Simulation summary

formula; space group; system; functional; result
PtMo2Se4Te2; P3m1; -; TM; density of states within about 0.2 eV of the Fermi energy 0.339 states/eV per atom
Cu2SnTe3; Cmc2_1; -2% biaxial strain in the (001) plane; r2SCAN; "density of states within about 0.4 eV of the Fermi energy 0.245 states/eV per atom; E(ε) − E(0) 8.359 meV/atom; average in-plane normal stress (+ tensile, − compressive) -2.213 GPa"
ilmenite NiTiO3; R-3; -1% uniaxial strain along [0001]; PBEsol+DMFT; "highest long-lived on-site d-electron moment in the paramagnetic (PM) phase 1.853 Bohr magnetons; maximum short-time (τ = 0) d-shell moment 1.897 Bohr magnetons"
BaVO2H; P4/mmm; -; AM05; "shear sound speed (polycrystalline) 3.759 km s⁻¹; θ_D^el 536.9 K"